Within r²SCAN, Si-site Sb (Sb_{Si}) in zinc blende Ge0.5Si0.5 (ordered cell, defect charge +1) is found to have a separation between the antimony atom and each of its 4 nearest germanium atoms of 2.62 angstrom and a Sb–Ge bond-stretching force constant (4 nearest Ge neighbours) of 6.6 eV/Å².
Within LAK + Boltzmann transport with a constant relaxation time, YZnSn in P63/mmc (r2SCAN structure) (remark: the same calculation in r2SCAN missed its lab check on Hall coefficients for a constant mean free path) is found to have an ordinary Hall effect (OHE) coefficient in a weak a-axis magnetic field at 295 K (negative for electrons) of -10.2 ×10⁻¹⁰ m³/C, an ordinary Hall coefficient R0 in the low-field limit (T = 295 K, H ∥ c, negative for electrons) of 10.1 ×10⁻¹⁰ m³/C and an ordinary Hall effect (OHE) coefficient averaged over orientations at 295 K (weak field, negative for electrons) of -3.46 ×10⁻¹⁰ m³/C.
The reaction GaCl3(g) + H* → GaCl2* + HCl(g) (exchange with a surface group; the two bonds swap partners) at a surface Ge atom on H-covered Ge(001)-2×1 (2.56 nm² cell) was studied in HSE06-D3(BJ)//r²SCAN+rVV10 (remark: not checked against measurements; a lower path may exist), where its activation barrier relative to the adsorbed state equals 1.17 eV, its apparent barrier referenced to separated reactants equals 0.20 eV, its ΔE‡_rev (adsorbed products) equals 0.81 eV and its overall reaction barrier, maximum energy rise from any state to a subsequent state, including product desorption equals 1.17 eV.
gaseous GeH3Ph (name: phenylgermane) was studied in ωB97X-D3(BJ), where its Ge Hirshfeld charge equals 0.28 e, its Hirshfeld partial charge of each terminal H ligand at the Ge center equals -0.07 e and its Hirshfeld charge on the phenyl ligand equals -0.09 e.
Within detailed balance with unit sticking on optB88-vdW//rev-vdW-DF2, CH3NCH2* on mixed Ru/Si-terminated RuSi(110) (CsCl structure) (remark: the same calculation in rev-vdW-DF2 missed its lab check on binding energies) is found to have a log10(k_des/s⁻¹) at 200 °C of 5.8, a log10(k_des/s⁻¹) at 300 °C of 8.0 and a log10(k_des/s⁻¹) at 400 °C of 9.4.
Within r²SCAN ΔSCF on HSE06 geometries, a Si atom (bonded to 4 O at 1.60 to 1.62 Å; 1.1 Å into the amorphous SiO2 from the interface) in a stack of 1.5% biaxially compressed SiO2/Si(001) (remark: atoms' shifts narrowly missed their lab check; one small model of the interface; the frozen core made Si's shifts 12% too large in test molecules; includes this model's interface dipole) is found to have a Si 2p binding energy shift relative to the average inside the Si layer of 3.68 eV.
electron-induced heterolytic cleavage of gas-phase RhBr into the Rh cation and the Br anion was studied in r²SCAN-D4//ωB97X-D3(BJ) (remark: not checked against measurements; an atom's spin-orbit lowering may be too small), where its 0 K thermochemical threshold energy equals 7.53 eV.
the surface reaction CCHCHCC_ads → CCHCHC_ads + C_ads over Ru(0001) was studied in RPBE//rev-vdW-DF2, where its forward activation barrier from the adsorbed reactant equals 1.14 eV.
scission of SiI2CH2CHCH2* into SiICH2CHCH2* and I* on the (011) face of PtSi terminated by Si (axes b < a < c) was studied in rev-vdW-DF2 (remark: not checked against measurements), where its reaction energy relative to isolated adsorbed species, without coadsorbate interactions equals -0.36 eV.
An O atom (bonded to 3 Ga; 3.39 Å from the defect) at an O vacancy (charge 0; the missing O was bonded to 1 In, 1 Ga and 1 Zn; nearest metals In at 1.5 Å, Zn at 1.7 Å, Ga at 2.7 Å, Zn at 2.9 Å and Zn at 3.5 Å) in amorphous InGaZnO4 with a low mass density of 4.75 g cm⁻³ was studied in r²SCAN (remark: such values missed their lab check; a learned potential made the glass; includes a lasting rearrangement of the glass), where its ¹⁷O quadrupole coupling constant (C_Q) equals 3.16 MHz and its electric field gradient asymmetry parameter equals 0.10.
CO on mono-H-terminated Si(100)-(2×1), both dimer atoms carrying one H each (molecular adsorption, coverage 0.85 nm⁻²) was studied in RPBE-D3//r²SCAN+rVV10 (remark: not checked against measurements; at best metastable, as a reacted form is lower in r2SCAN+rVV10), where its adsorption energy (negative if bound) equals -0.12 eV.
Within rev-vdW-DF2, the reaction AlCpI2* → AlI2* + (Cp)* on Al/Ni-terminated NiAl(110) (remark: this method missed its lab check) is found to have a forward activation barrier from the adsorbed reactant of 0.27 eV and an apparent activation energy relative to the gas-phase reactant of -1.65 eV.
Within ωB97M-V/SMD//B3LYP-D4 with no outer waters, the aqueous [Ru(C7H5O2)(H2O)5]²⁺ ion (octahedral, doublet, ligand bound by 1 carboxyl O; ligand, in any protonation state: benzoate) is found to have an orbital energy of the HOMO of -9.639 eV, a LUMO energy (may be a diffuse state) of -1.546 eV, a continuum solvation free energy ΔG_solv of -925.9 kJ/mol and a dipole moment about the center of mass of 18.38 D.
substitutional defect Sn_Se in an unsupported 2H-WSe2 sheet one monolayer thick was studied in dielectric-dependent range-separated hybrid r²SCAN (remark: such values missed their lab check), where its (+1/0) charge transition level above the VBM equals 0.44 eV, its donor ionization energy (+1/0) equals 2.14 eV, its (+1/0) charge transition level relative to the vacuum level equals -5.33 eV, its acceptor ionization energy (0/-1) equals 1.54 eV, its (0/-1) charge transition level below the CBM equals 1.03 eV and its (0/-1) charge transition level relative to the vacuum level equals -4.22 eV.
Within HSE06 on r²SCAN geometries, a Zn atom (bonded to 4 O; 2.43 Å from the defect) at an O vacancy (charge 0; the missing O was bonded to 1 In, 1 Ga and 2 Zn; nearest metals Ga at 1.7 Å, In at 1.9 Å, Zn at 2.4 Å, Zn at 2.9 Å and Zn at 2.9 Å) in amorphous InGaZnO_x (In/Ga/Zn molar ratio 3/1/2) (remark: such values missed their lab check; a learned potential made the glass; includes a lasting rearrangement of the glass) is found to have a C_Q(⁶⁷Zn) of 38.5 MHz.
Within HSE, Ta-site Y (Y_{Ta}) in ferroelectric LiO3Ta in R3c is found to have a highest stable charge q of 4 e and a lowest stable net charge of -2 e.
Within r²SCAN, the S_Ti substitutional defect at the (113) twin boundary in C54-type TiSi2 (substituting on the most open Ti site, one solute atom per 0.72 nm², with a the shortest axis and c the longest) (remark: not checked against measurements; the solute relaxes over 1 Å off that site) is found to have an energy change on moving the solute from a substitutional site in bulk TiSi2 to the segregation site of -1.74 eV.
Within r²SCAN+rVV10, α-quartz SiO2(0001) (9.7 geminal silanols per nm²) with adsorbed HCl (molecular adsorption, coverage 0.70 nm⁻²) (remark: this method missed its lab check) is found to have an adsorption energy (negative if bound) of -0.31 eV.
Within PBE0-D3(BJ), gaseous NbCl5(py) (py: pyridine) is found to have a magnitude of the dipole moment of 6.40 D, a HOMO energy, E_HOMO of -8.30 eV, a computed energy difference between the LUMO and the HOMO of 4.58 eV, a ZPE correction to the electronic energy of 258.4 kJ/mol, a standard molar entropy S°_m(298 K) of 504 J/(mol K) and a harmonic wavenumber of the strongest infrared band of 383 1/cm.
Within ωB97M-V//PBE0-D3(BJ), the gas-phase reaction Co(acac)3 + HF → CoF(acac)2 + Hacac (acac: acetylacetonato) (remark: not checked against measurements; the functionals disagree widely; a ground state's spin is unsure) is found to have a ΔH(298 K) of reaction of 102.4 kJ/mol, a ΔGr at 298 K and 1 bar of 67 kJ/mol, a ΔGr at 500 K and 1 bar of 43 kJ/mol and a ΔGr at 700 K and 1 bar of 18 kJ/mol.
Within GGA-PBEsol, gold cluster (n = 5) on a bare alpha-phase Al2O3(0001) substrate (adsorption only, no surface reaction) (remark: the same calculation in r2SCAN+rVV10 missed its lab check; the flat form isn't level) is found to have an energy of the heaped or upright form less the flat-lying form of 0.05 eV.
Within r²SCAN-D4//ωB97X-D3(BJ), the SO2(OH) + F⁻ channel of DEA to gaseous FSO3H (parent molecule: fluorosulfonic acid) (remark: not checked against measurements) is found to have a 0 K thermochemical threshold energy of 1.12 eV.
Within rev-vdW-DF2, cyclo[CH2CH2CH2CH2CH2CH2] on Si-terminated tetragonal MoSi2(112) (remark: this method missed its lab check on binding energies) is found to have an adsorption Gibbs free energy ΔG_ads(T, p) at T = 200 °C and p = 10 Pa, harmonic approximation of 0.66 eV, an adsorption Gibbs free energy ΔG_ads(T, p) at T = 300 °C and p = 10 Pa, harmonic approximation of 0.88 eV and an adsorption Gibbs free energy ΔG_ads(T, p) at T = 400 °C and p = 10 Pa, harmonic approximation of 1.10 eV.
The reaction SiMe3(NHSiMe3) → C6H18NSi2* + H* (by C-H scission; SiMe3(NHSiMe3) = hexamethyldisilazane) on bare Cu(111) slab (supercell area of 0.88 nm²) was studied in RPBE//r²SCAN+rVV10 (remark: not checked against measurements), where its energy of the adsorbed products relative to the separated reactants equals 1.64 eV.
(2,4-dimethylpentadienyl)(ethylcyclopentadienyl)ruthenium adsorbed on a full inhibitor layer of butanal (bound by butanal → C4H7O* + ½ H2; 5.6 per nm²), less one molecule per cell, on TiN (100), bare (supercell area of 1.78 nm²) was studied in optB88-vdW//r²SCAN+rVV10 (remark: not checked against measurements), where its energy of molecular adsorption, with negative values meaning bound equals -0.94 eV.
the gas-phase reaction Ru(iPr-amd)2 → Ru(iPr-amd) + iPr-amd (iPr-amd: N,N'-diisopropylacetamidinato) was studied in r²SCAN-D4//PBE0-D3(BJ) (remark: not checked against measurements; a ground state's spin is unsure), where its bond-breaking enthalpy at 298 K equals 420.7 kJ/mol.
Within harmonic transition-state theory on rev-vdW-DF2, the reaction IrCl3* + H* → IrCl2* + HCl* on Ir(111) (remark: this method missed its lab check on barriers; only an estimate, as no saddle converged) is found to have a log10 of the forward rate coefficient in s⁻¹ per surface site at 200 °C, for unit coverages of the reactants of 3.4, a log10 of the forward rate coefficient in s⁻¹ per surface site at 300 °C, for unit coverages of the reactants of 5.3 and a log10 of the forward rate coefficient in s⁻¹ per surface site at 400 °C, for unit coverages of the reactants of 6.7.
Within HSE06 + Boltzmann transport with a constant mean free path, ZrCoP in Pnma (r2SCAN structure, axes b < a < c) (remark: not checked against measurements; its Fermi surface is small, so slight doping could change this greatly) is found to have a transverse orbital magnetoresistance ratio averaged over three axes for field times mean free path of 100 T nm of 4.0 %, a transverse orbital magnetoresistance ratio averaged over three axes for field times mean free path of 1000 T nm of 160 %, a relative resistivity change from orbital motion in a longitudinal magnetic field, averaged over three axes at Bℓ = 100 T nm of 0.68 % and a relative resistivity change from orbital motion in a longitudinal magnetic field, averaged over three axes at Bℓ = 1000 T nm of 12 %.
Within r²SCAN with HSE06 band edges + a polaron self-interaction correction, Al-site Y (Y_{Al}) in AlN (remark: less sure for a partly filled d or f shell; the host's gap may be too narrow) is found to have a (+1/0) charge transition level above the VBM of 0.48 eV and a donor ionization energy (+1/0) of 5.12 eV.
Within B3LYP-D4/C-PCM with no outer waters, the [HfCl(OH)4(H2O)]⁻ anion in water (singlet with an octahedral ligand arrangement) is found to have a Hf–Cl bond distance of 2.647 angstrom, a minimum hafnium–oxygen bond length to an OH ligand of 2.022 angstrom, a maximum Hf–O bond length to a hydroxide ligand of 2.060 angstrom and a distance between hafnium and the coordinated water oxygen of 2.377 angstrom.
Mo(cyclo[C(CHCH3)CHCHCHCHCH]) adsorbed on Mo(321) was studied in optB88-vdW//rev-vdW-DF2 (remark: the same calculation in rev-vdW-DF2 missed its lab check), where its ΔEf (vs. Mo(s), CH4(g), H2(g)) equals 5.44 eV.
Within PBEsol ΔSCF on r²SCAN geometries, a Hf atom (bonded to 5 O at 2.03 to 2.35 Å and 1 Al at 3.03 Å; bonded to the added O; 2.6 Å into the monoclinic HfO2(001) from the electrode's outer plane) at interstitial O (2.1 Å into the monoclinic HfO2(001) from the electrode's outer plane) in a stack of monoclinic HfO2(001) film with Ti3AlC(001) top and bottom electrodes (remark: atoms' shifts narrowly missed their lab check; one small model of the interface; includes a wider rearrangement of the stack; the stack's own moments are left out; without the defect, a final state screened by an electron from the metal, up to 1 eV under the poorly screened one; a final state screened by an electron from the metal, up to 1 eV under the poorly screened one; the frozen core made Hf's shifts 21% too large in test molecules) is found to have an EB(Hf 4f, with defect) − EB(Hf 4f, same atom without defect) of 0.06 eV, an initial-state component of the Hf 4f CLS vs. the same atom in the defect-free cell of -0.24 eV and a contribution of final-state screening to the hafnium 4f XPS shift compared with the same atom without the defect of 0.30 eV.